DFT results

## LaCe3Y2N6 in C2/m, #12
r²SCAN results
mean Bader basin volume (La): 19.3 Å³
mean Bader basin volume (Ce): 17.8 Å³
mean Bader basin volume (Y): 13.7 Å³
mean Bader basin volume (N): 15.6 Å³

## Ta2V4W5 in P-1, #2
r²SCAN results
mean Bader basin volume (Ta): 16.3 Å³
mean Bader basin volume (V): 11.5 Å³
mean Bader basin volume (W): 18.0 Å³

## Sc2TiIr3 in Cmmm
r²SCAN results
mean Bader basin volume (Sc): 9.5 Å³
mean Bader basin volume (Ti): 8.9 Å³
mean Bader basin volume (Ir): 22.9 Å³

## C12H22IPSi in P21, #4
r2SCAN+rVV10 results
mean Bader basin volume (Si): 4.7 Å³
mean Bader basin volume (C): 12.8 Å³
mean Bader basin volume (P): 6.2 Å³
mean Bader basin volume (H): 6.7 Å³
mean Bader basin volume (I): 57.6 Å³

## AgCu2IrCl8 in P-1, #2
r2SCAN+U results
mean Bader basin volume (Ag): 18.6 Å³
mean Bader basin volume (Cu): 13.8 Å³
mean Bader basin volume (Ir): 14.2 Å³
mean Bader basin volume (Cl): 26.4 Å³

## La4SiO8 in Pnma, #62
r²SCAN results
mean Bader basin volume (La): 18.8 Å³
mean Bader basin volume (Si): 2.9 Å³
mean Bader basin volume (O): 15.3 Å³

## Gd2OSe2 in Pnma, #62
r²SCAN results
mean Bader basin volume (Gd): 16.6 Å³
mean Bader basin volume (O): 13.0 Å³
mean Bader basin volume (Se): 33.7 Å³

## MnFeAl2 in Pmmm, #47
r²SCAN results
mean Bader basin volume (Mn): 15.7 Å³
mean Bader basin volume (Fe): 18.3 Å³
mean Bader basin volume (Al): 9.5 Å³